Computed values

Task: estimate the HSE06 result for Si on C's site near the interface of SiO2 on 4H-SiC(1-100) (2.1 Å into the 4H-SiC from interface 2, at a site bonded to 4 Si) (remark: one site in one model; a metastable level; includes a wider rearrangement of the stack; its depth differs with its charge; this method missed its lab check).
Answer: +2/+1 CTL referenced to the 4H-SiC VBM 1.20 eV, E$_C$ − E(+2/+1) for 4H-SiC 1.93 eV, defect level (+2/+1) above E$_V$ of a-SiO$_2$ 3.70 eV and separation between the amorphous SiO$_2$ conduction-band edge and the +2/+1 trap level, E$_C$ − E$_t$ 3.78 eV